Computed values

YHfC4 (space group Pmmm, orthorhombic), (001) in-plane biaxial strain of +0.5%; GGA-PBEsol; longest Y–neighbour distance in the first coordination sphere: 2.922 Å; lattice strain perpendicular to the (001) planes: -0.142 %
MnZrO3 (space group R3c, rhombohedral); MACE-MPA-0 (machine-learned potential) (remark: not the ground state); elastic stiffness c44: 55.02 GPa; highest Gamma-point phonon wavenumber of the calculated cell: 691.4 1/cm; Poisson's ratio (Voigt–Reuss–Hill average): 0.341; longitudinal wave velocity of the polycrystalline aggregate: 6.952 km/s; isotropic aggregate VS: 3.416 km/s; elastic Debye temperature θD: 485.0 K
GdRuNiSi2 (space group I-4m2, tetragonal); SevenNet-l3i5 (machine-learned potential); wavenumber of the lowest-lying optical phonon at the Brillouin zone centre (negative if imaginary): 101.6 1/cm
La2CoHfO6 (space group P4/mmm, tetragonal); vdW-DF (remark: doubtful); max. atomic spin moment ms: 0.837 μ_B
CaCo2O4 (space group C2/c, monoclinic); GGA-PBE (remark: not the ground state); N(E) within ~0.4 eV of EF: 0.694 states/eV per atom; max. atomic spin moment ms: 1.644 μ_B
InAl2GaO6 (space group R3, rhombohedral), (0001) in-plane biaxial strain of +3%; GGA-PBE (remark: without LO-TO splitting); ω_max(Γ): 630 1/cm
Pd2ScHg (space group Fm-3m, cubic), at the lattice parameters of Pd2AuHg; GGA-PBEsol; N(E) within ~0.2 eV of EF: 0.587 states/eV per atom; elastic stiffness c11: 149.8 GPa; elastic stiffness c12: 174.8 GPa; elastic stiffness c44: 75.63 GPa
Ti8Si5Ge3 (space group Pm, monoclinic), (001) in-plane biaxial strain of +1%; GGA-PBEsol; calculated bandgap: 0.00 eV
MnSiN2 (space group Pna21, orthorhombic), ferromagnetic; r²SCAN; max. atomic spin moment ms: 4.029 μ_B
HfZrSnSe6 (space group P3m1, trigonal), (0001) in-plane biaxial strain of +1%; GLLB-SC; calculated bandgap: 0.78 eV
rock-salt NaF (space group Fm-3m), -2% biaxial strain in the (001) plane; MACE-MPA-0 (machine-learned potential); energy difference ΔE with respect to the unstrained lattice: 2.995 meV/atom; mean in-plane stress (negative in compression): -1.867 GPa
FePtPdNi (space group Pmmm), -3.6% biaxial strain in the (001) plane, other dimensions held; GGA-PBE; N(E) within ~0.2 eV of EF: 0.846 states/eV per atom; average vF: 3.082 10⁵ m/s; spin polarisation in the vicinity of the Fermi level: -58.66 %; max. atomic spin moment ms: 3.072 μ_B; energy difference ΔE with respect to the unstrained lattice: 53.53 meV/atom; mean in-plane stress (negative in compression): -18.92 GPa
MnZnTe2 (space group P-4m2), +0.75% biaxial strain in the (001) plane; MACE-MPA-0 (machine-learned potential); energy difference ΔE with respect to the unstrained lattice: 0.492 meV/atom; mean in-plane stress (negative in compression): 0.335 GPa
Zn2HfGeO6 (space group R3); mBJ; calculated bandgap: 5.01 eV
Ba2Au2CS (space group P-6m2); r²SCAN; formation energy per atom: -0.32 eV/atom
GaAlP2 (space group P-4m2, tetragonal), at 4.5 GPa; GGA-PBEsol; volume per atom: 19.4 Å³/atom